crystal & symmetry & system & method & remark & result \\
\hline
wurtzite ZnO & P6_3mc, #186 & C_O center, net magnetization 1 μB (q = +3), 0 μB (q = +2), metastable geometry for q = +3 & HSE06 hybrid DFT & one charge is never the lowest (negative U); from an extrapolated curve; such barriers missed their lab check, and real ones can be far lower & classical barrier for electron capture at charge state +3 (configuration-coordinate diagram) 0.10 eV \\
4H-SiC & - & Be_Si-Mg_Si associate, hexagonal–hexagonal Si site pair, spin magnetic moment 1 μB at charge -1 and 0 μB at charge -2, in a higher-lying local minimum at charge -2 & r2SCAN meta-GGA & the spin is unsure; from an extrapolated curve; such barriers missed their lab check, and real ones can be far lower & classical barrier for electron capture at charge state -1 (configuration-coordinate diagram) 2.48 eV \\
monoclinic HfO2 & - & F_O-In_Hf associate, O site with Hf coordination number 3 and average bond distance 2.08 Å, supercell moment 1 μB for charge +1, 0 μB for charge 0 & DD-r2SCAN & the host also self-traps holes; from an extrapolated curve; such barriers missed their lab check, and real ones can be far lower & ΔEb for hole capture, q = 0 (classical, from potential energy curves along the configuration coordinate) 0.03 eV; Marcus hole-capture barrier, q = 0 0.03 eV \\
HfZrO4 & Pc & interstitial N, net spin 1 μB at charge +4 and 0 μB at charge +3, in a metastable form at charge +3 & HSE06 hybrid DFT & one charge is never the lowest (negative U); an unsure charge correction; the host also self-traps holes; such barriers missed their lab check, and real ones can be far lower & ΔEb for hole capture, q = +3 (classical, from potential energy curves along the configuration coordinate) 0.19 eV \\
rutile TiO2 & P4_2/mnm, #136 & Mn_Ti center, spin magnetic moments of 4 and 3 μB in charge states +1 and 0, respectively & HISS & the same atoms are lower as another defect; depends on the cell's size; the host also self-traps holes; from an extrapolated curve; such barriers missed their lab check, and real ones can be far lower & ΔEb for hole capture, q = 0 (classical, from potential energy curves along the configuration coordinate) 0.07 eV; Marcus hole-capture barrier, q = 0 0.06 eV \\